Computed values

[r²SCAN with half a core hole] amorphous phase of InGaZnO4 (270 K/ps quench), O atom (neighbours Ga at 1.95 Å (which has 5 O), Zn at 2.02 Å (5 O), Zn at 2.04 Å (4 O), In at 2.25 Å (5 O)), defect-free, quenched sample 5, 1 eV broadening, energy scale calibrated to ZnO's measured peak (remark: such values missed their lab check; a learned potential made the glass): onset of the O K-edge absorption (where the cross-section reaches 0.25 Mb) = 531.72 eV, centroid of the O K-edge absorption (over 528 to 548 eV) = 538.96 eV, peak energy of the O K-edge absorption (1st of 3 peaks) = 534.1 eV, peak energy of the O K-edge absorption (2nd of 3 peaks) = 538.9 eV, peak energy of the O K-edge absorption (3rd of 3 peaks) = 541.6 eV